Calculated properties

Within DFT (LDA), cubic ZrPtZn2 in F-43m, #216 is found to have a DOS near EF (about ±0.2 eV) of 0.397 states/eV per atom and an avg. Fermi velocity vF of 3.502 10⁵ m/s. Within DFT-r2SCAN, La2Ag2O5 in C2/m (at 2 GPa) is found to have a DOS near EF (about ±0.2 eV) of 0.263 states/eV per atom. Within SCAN, orthorhombic Hf2Mo in Cmcm, #63 (with the lattice vectors of Ta2Mo) is found to have a DOS near EF (about ±0.2 eV) of 1.074 states/eV per atom. cubic ordered Ti0.5Hf0.5Zn2 in F-43m, #216 was studied in DFT-r2SCAN, where its DOS near EF (about ±0.2 eV) equals 0.385 states/eV per atom and its spin polarization near the Fermi level equals 8.79 %. Nb4InC2Se in P-6m2 was studied in DFT-r2SCAN, where its DOS near EF (about ±0.2 eV) equals 0.397 states/eV per atom. Within DFT-PBEsol, orthorhombic ordered ScP0.25Sb0.75 in Cmmm, #65 is found to have a DOS near EF (about ±0.2 eV) of 0.196 states/eV per atom, a Hill-averaged shear modulus GH of 41.83 GPa, an E_VRH of 106.6 GPa, a Poisson's ratio (Hill) of 0.274, an aggregate compressional wave velocity VP of 5.063 km s⁻¹ and an aggregate shear-wave velocity VS of 2.825 km s⁻¹. tetragonal BaCu2InSn in I-4m2, #119 was studied in DFT-PBEsol, where its DOS near EF (about ±0.2 eV) equals 0.549 states/eV per atom, its Hill-averaged shear modulus GH equals 29.63 GPa, its E_VRH equals 76.24 GPa, its second-order elastic constant C11 equals 100.3 GPa, its second-order elastic constant C12 equals 24.40 GPa and its second-order elastic constant C13 equals 50.44 GPa. TiSi2-type titanium digermanide (uniaxially strained by -1% along [001]) was studied in DFT-HSE06, where its DOS near EF (about ±0.2 eV) equals 0.262 states/eV per atom, its energy difference ΔE with respect to the unstrained lattice equals 1.155 meV atom⁻¹ and its uniaxial stress (tension positive) equals -2.790 GPa. trigonal Y2CuAl3 in P3m1, #156 was studied in HSEsol, where its DOS near EF (about ±0.2 eV) equals 0.315 states/eV per atom. Within DFT (LDA), hexagonal Pd2Si3 in P63/mmc, #194 (uniaxially strained by +2.4% along [0001]) is found to have a DOS near EF (about ±0.2 eV) of 0.288 states/eV per atom, an energy difference ΔE with respect to the unstrained lattice of 5.678 meV atom⁻¹ and a uniaxial stress (tension positive) of 4.709 GPa. Within r2SCAN+SOC, NiPd2Zn in Fm-3m is found to have a DOS near EF (about ±0.2 eV) of 0.817 states/eV per atom, a highest spin moment of any atom of 0.779 μ_B and a max. abs. orbital moment on a single atom of 0.077 μ_B. Within r2SCAN+D4, trigonal Ag3Te2 in P-3m1, #164 is found to have a DOS near EF (about ±0.2 eV) of 0.399 states/eV per atom. Within optB88-vdW, orthorhombic Nb3B4 in Immm, #71 (under biaxial strain of -2.4% in the (100) plane) is found to have a DOS near EF (about ±0.2 eV) of 0.285 states/eV per atom, an energy difference ΔE with respect to the unstrained lattice of 23.31 meV atom⁻¹ and a ⟨σ∥⟩ (tension positive) of -15.49 GPa. Within DFT-HSE06, YCo2Sn in Fm-3m is found to have a DOS near EF (about ±0.2 eV) of 0.350 states/eV per atom, a spin polarization near the Fermi level of -54.11 % and a highest spin moment of any atom of 1.863 μ_B. hexagonal TaNiSi in P-62m, #189 (with the lattice vectors of ZrNiSi) was studied in DFT-r2SCAN, where its DOS near EF (about ±0.2 eV) equals 0.803 states/eV per atom. Within rev-vdW-DF2, MnFe2Al3 in P4/mmm is found to have a DOS near EF (about ±0.2 eV) of 0.982 states/eV per atom, a spin polarization near the Fermi level of -65.48 % and a highest spin moment of any atom of 2.128 μ_B. trigonal NbMoSeTe3 in P3m1, #156 (under biaxial strain of -3% in the (0001) plane) was studied in rVV10 (remark: doubtful: two programs disagree under rVV10), where its DOS near EF (about ±0.2 eV) equals 0.612 states/eV per atom. Within DFT-PBEsol, tetragonal Au3In in I4/mmm, #139 is found to have a DOS near EF (about ±0.2 eV) of 0.305 states/eV per atom, an avg. Fermi velocity vF of 10.89 10⁵ m/s, a direction-averaged Drude plasma frequency of 7.575 eV, an in-plane Drude plasma frequency of 7.904 eV, a free-carrier plasma energy in the c direction of 6.872 eV and a (ρλ)_avg over directions of 10.50 10⁻¹⁶ Ω m². cubic ScZrIr2 in Fm-3m, #225 was studied in DFT-r2SCAN, where its DOS near EF (about ±0.2 eV) equals 0.766 states/eV per atom and its avg. Fermi velocity vF equals 4.978 10⁵ m/s. trigonal TiReS3Se in P3m1, #156 was studied in DFT-r2SCAN, where its DOS near EF (about ±0.2 eV) equals 0.505 states/eV per atom, its spin polarization near the Fermi level equals 65.98 % and its highest spin moment of any atom equals 0.559 μ_B. tetragonal Sc3RhGa2 in P4/mmm, #123 was studied in DFT-PBEsol, where its DOS near EF (about ±0.2 eV) equals 0.472 states/eV per atom, its direction-averaged Drude plasma frequency equals 3.757 eV, its in-plane Drude plasma frequency equals 3.947 eV, its free-carrier plasma energy in the c direction equals 3.345 eV, its (ρλ)_avg over directions equals 16.43 10⁻¹⁶ Ω m² and its ab-plane ρ × λ equals 14.71 10⁻¹⁶ Ω m². BaNiCu2 in R-3m was studied in DFT-r2SCAN, where its DOS near EF (about ±0.2 eV) equals 0.550 states/eV per atom, its avg. Fermi velocity vF equals 4.713 10⁵ m/s, its direction-averaged Drude plasma frequency equals 4.542 eV, its in-plane Drude plasma frequency equals 5.161 eV, its free-carrier plasma energy in the c direction equals 2.935 eV and its (ρλ)_avg over directions equals 13.78 10⁻¹⁶ Ω m². orthorhombic VNiIrPt in Pmmm, #47 was studied in MS-B86bl, where its DOS near EF (about ±0.2 eV) equals 0.861 states/eV per atom, its avg. Fermi velocity vF equals 3.165 10⁵ m/s, its spin polarization near the Fermi level equals 18.40 % and its highest spin moment of any atom equals 0.777 μ_B. Ga4Cd in C2/m was studied in WC, where its DOS near EF (about ±0.2 eV) equals 0.348 states/eV per atom, its direction-averaged Drude plasma frequency equals 7.531 eV and its (ρλ)_avg over directions equals 10.41 10⁻¹⁶ Ω m². Within optPBE-vdW, cubic Mg2NiZn in Fm-3m, #225 is found to have a DOS near EF (about ±0.2 eV) of 0.398 states/eV per atom and an avg. Fermi velocity vF of 8.420 10⁵ m/s. Within vdW-DF-C09, SrMoF6 in I4/m (-2% uniaxial strain along [110]) is found to have a DOS near EF (about ±0.2 eV) of 0.950 states/eV per atom, a spin polarization near the Fermi level of 100 % and a highest spin moment of any atom of 1.616 μ_B. Within SCAN, HfCu3S4 in P-43m (on the lattice of HfAg3S4) is found to have a DOS near EF (about ±0.2 eV) of 1.051 states/eV per atom. Within DFT (LDA), L12 TiAl3 in Pm-3m (-0.5% biaxial strain in the (001) plane) is found to have a DOS near EF (about ±0.2 eV) of 0.594 states/eV per atom and an avg. Fermi velocity vF of 5.169 10⁵ m/s. alpha-NbPd3 was studied in optB86b-vdW, where its DOS near EF (about ±0.2 eV) equals 0.494 states/eV per atom and its avg. Fermi velocity vF equals 4.464 10⁵ m/s. cubic MgHfCu4 in F-43m, #216 was studied in DFT-PBEsol, where its DOS near EF (about ±0.2 eV) equals 0.351 states/eV per atom, its Hill-averaged shear modulus GH equals 66.93 GPa, its E_VRH equals 172.4 GPa, its second-order elastic constant C11 equals 206.1 GPa, its second-order elastic constant C12 equals 100.2 GPa and its second-order elastic constant C44 equals 78.30 GPa. tetragonal TiCu2Al3 in P4/mmm, #123 was studied in DFT-r2SCAN, where its DOS near EF (about ±0.2 eV) equals 0.361 states/eV per atom, its direction-averaged Drude plasma frequency equals 4.889 eV, its in-plane Drude plasma frequency equals 4.856 eV, its free-carrier plasma energy in the c direction equals 4.953 eV, its (ρλ)_avg over directions equals 12.38 10⁻¹⁶ Ω m² and its ab-plane ρ × λ equals 12.91 10⁻¹⁶ Ω m². rhombohedral LaCu2Ga in R-3m, #166 was studied in r2SCAN-L, where its DOS near EF (about ±0.2 eV) equals 0.740 states/eV per atom and its avg. Fermi velocity vF equals 3.966 10⁵ m/s.